Simulation summary

Crystal  System  Functional  Remark  Result
hydroxylated (101) face of α-cristobalite SiO2 with 4.9 OH nm⁻² present as single silanols  band of the symmetric C-H stretch of CH3 bonded to C (one mode per cell) at the reacting site after the step O-H* + Ru(EtCp)(dmpd) → O-Ru(EtCp)* + Hdmpd (dmpd = 2,4-dimethylpentadienyl), cell covering 1.6 square nanometres  DFT (PBEsol)  such values missed their lab check in r2SCAN+rVV10; the product may have lower forms  harmonic wavenumber 2954 cm^-1
silicon  Zn–C defect pair (Zn_Si–C_Si), charge 0, C3v symmetry, local vibrational mode: the highest of 2, 2-fold degenerate  r2SCAN meta-GGA  a nearby empty level may soften the modes too much; another spin is lower in r2SCAN  harmonic wavenumber 649 cm^-1; harmonic frequency calculated in the 64-atom host supercell with one k-point 652 cm^-1; vibrational frequency in the harmonic approximation with the defect's C labelled as ¹³C rather than ¹²C 629 cm^-1